[AM05] GaAl4BN6 (P3m1, no. 156): average electron effective mass = 0.32 mₑ